First-principles data

Formula & Symmetry & System & experiment & Method & Remark & Result \\
\hline
a-InGaZnO (In:Ga:Zn = 1:3:6) & - & O atom (bonded to 1 Ga and 2 Zn; 2.97 Å from the defect) at interstitial H (charge -1; as H on metal; nearest metals Zn at 1.7 Å, Ga at 1.9 Å, Zn at 2.1 Å, Ga at 2.4 Å and Zn at 2.9 Å) & - & r2SCAN & not checked against measurements; a learned potential made the glass; usually not the lowest form at this charge; without the cell's charged background, about 0.2 eV higher per unit of positive charge; with the core hole its sign may differ & initial-state O 1s binding-energy shift (relative to its element's mean in the defect-free film) -0.39 eV; initial-state O 1s binding-energy shift (relative to the same atom without the defect) -0.08 eV \\
hydroxyl-covered (0001) face of alpha-Al2O3 bearing 15.3 bridged OH groups per square nanometre & - & adsorbed product of the step O-H* + O-ZnEt* → (O)2Zn* + C2H6 (earlier: ZnEt2 binds at O-H and loses Et as C2H6), 0.73 nm⁻² coverage & - & r²SCAN on r²SCAN+rVV10 geometries & the product may have lower forms & shift of the vacuum level by the adsorbate (relative to the adsorbate-free surface) 0.09 eV \\
amorphous In-Ga-Zn oxide (In:Ga:Zn = 1:2:1) & - & O atom (bonded to 2 In, 1 Ga and 1 Zn at 1.94 to 2.30 Å), defect-free, quenched sample 8 & - & r²SCAN with semicore states & such values missed their lab check; a learned potential made the glass & quadrupole coupling C_Q of ¹⁷O -1.77 MHz \\
pristine Mo(110) & - & C atom (bonded to 3 C and Ru) of intact adsorbed Ru(EtCp)2, 0.89 nm⁻² coverage & - & r²SCAN ΔSCF on r²SCAN+rVV10 geometries & not checked against measurements; partly dissociated, with a bond stretched by over 18% & core-level C 1s binding-energy shift (relative to C bonded to 3 C and Ru in gaseous Ru(EtCp)2, after adding the adsorbate-free surface's work function) -0.48 eV; initial-state part of the C 1s shift (relative to C bonded to 3 C and Ru in gaseous Ru(EtCp)2, after adding the adsorbate-free surface's work function) 1.63 eV; final-state (screening) part of the C 1s shift (relative to C bonded to 3 C and Ru in gaseous Ru(EtCp)2, after adding the adsorbate-free surface's work function) -2.11 eV \\
Pt(132) slab & Fm-3m & off-cut from (111), not reconstructed & Pt (Fm-3m): mean surface energy 2.28 J/m² (at the melting point) & r²SCAN+rVV10 on rescaled PBEsol geometries & not checked against measurements & surface energy 2.35 J/m2 \\
conversion of adsorbed NH3 to adsorbed NH2 plus adsorbed hydrogen on Ru(10-15) covered beforehand by 1.2 DMBD per nm² & - & 1.69 nm² cell, dmbd: 2,3-dimethylbutadiene & - & harmonic transition-state theory on optB88-vdW//rev-vdW-DF2 & the same calculation in rev-vdW-DF2 missed its lab check on clean surfaces' barriers; any barrier to entering the layer is left out & log10 of the reaction probability per collision from the gas (300 °C, if the layer doesn't block it) 0.0 \\
zircon-type ZrSiO4 & - & V(O)-P(Si) associate, charge state +1 & - & r2SCAN & - & Bader charge of O (one atom 1.9 Å from the defect's centre) -1.47 e; Bader charge of O (mean over 2 atoms 2.1 Å from the defect's centre) -1.46 e; Bader charge of Zr (one atom 2.6 Å from the defect's centre) 2.72 e; Bader charge of Zr (one atom 2.8 Å from the defect's centre) 2.70 e; Bader charge of O (mean over 2 atoms 2.9 Å from the defect's centre) -1.49 e; Bader charge of O (mean over 2 atoms 3.0 Å from the defect's centre) -1.48 e \\
hafnium tetrakis(dimethylamide) on bare GaP(110) & - & not dissociated, surface concentration 0.80E14 cm-2 & - & r²SCAN+rVV10 & - & deformation energy of the surface 1.14 eV; deformation energy of the adsorbate 2.78 eV; interaction energy of the deformed adsorbate and surface -6.30 eV; nonlocal dispersion term of the adsorption energy -0.93 eV \\
distorted cubic TaN(100) without adsorbates & - & C atom (bonded to 3 C) of intact adsorbed Pt(MeCp)Me3, 0.65 nm⁻² coverage & - & PBEsol ΔSCF on r²SCAN+rVV10 geometries & not checked against measurements; the thin slab distorts; the surface is metastable, as it has a lower form; partly dissociated, with a bond stretched by over 18%; the slab is probably too thin, so it may be 0.4 eV off & core-level C 1s binding-energy shift (relative to C bonded to 3 C and Pt in gaseous Pt(MeCp)Me3, after adding the adsorbate-free surface's work function) -2.56 eV \\
interstitial fluorine in amorphous InGaZnO4 & - & mean of the values at the individual sites & - & HSE06 (relaxed in HSE06) & a learned potential made the glass; not checked against measurements; a lower hop is often missed; one hop doesn't show how mobile it is & lowest single-hop barrier (charge -1, F moves to another place) 1.08 eV \\
Hf2Si2O5N2 glass & - & reaction Si-O + HBr → Si-Br + H-O of one molecule with one Si-O bond, at one 1.6 Å bond picked for a low transition state and for a low product, with the attacked Si bonded to 3 O and 1 N, and the leaving O to 1 Si and 1 Hf at an angle of 137° to the bond & - & transition-state theory on r²SCAN+rVV10 & not checked against measurements; a learned potential made the glass; other bonds change too; the search is unsure in glasses with a metal; the highest of 2 saddles; rough, as the saddle's unstable mode wasn't resolved; the attacked bond doesn't fully break; no tunnelling or back reaction & log10 of the rate per bond in s⁻¹ (in equilibrium with the gas at 1 bar, 400 °C) -2.2; log10 of the rate per bond in s⁻¹ (in equilibrium with the gas at 1 bar, 900 °C) 0.9 \\
C & Fd-3m & Sn(C)-B(C) associate, most favourable atomic arrangement for each defect charge & - & DD-r²SCAN & - & transition level above valence band (+1/0) 1.34 eV; pressure coefficient of the transition level's height above the valence band (+1/0) 5 meV/GPa; pressure coefficient of the transition level's depth below the conduction band (+1/0) 0 meV/GPa \\